single Sb adatom on uncoated ZrN(100) by r²SCAN+rVV10 (remark: the program warned about an electronic state) → dTS(ad–Zr), shortest, lowest-barrier hop 2.98 angstrom, perpendicular height at the transition state for the most favourable hop, referenced to the clean surface's highest atom 2.55 angstrom, q_Bader at the saddle point of the easiest hop -0.84 e, magnitude of the adatom's Hirshfeld spin moment at the transition state of the lowest-barrier hop 0.77 μB